Simulation summary

| compound | symmetry | system | method | result |
|---|---|---|---|---|
| SrMgGaGe2 | #119 | - | DFT (PBEsol) | density of states within about 0.4 eV of the Fermi energy 0.338 states/eV per atom |
| V6IrAl | #200 | neutral Ir vacancy (Vac(Ir)), 32-atom cell | rSCAN | density of states within about 0.4 eV of the Fermi energy 1.040 states/eV per atom |
| VFe2Pt9 | #123 | - | r²SCAN+rVV10 | density of states within about 0.4 eV of the Fermi energy 0.782 states/eV per atom; DOS spin polarization near E_F -5.66 %; largest local magnetic moment (spin contribution) 3.636 Bohr magnetons |
| La2ScPt4Al3 | #21 | - | BEEF-vdW | density of states within about 0.4 eV of the Fermi energy 0.752 states/eV per atom |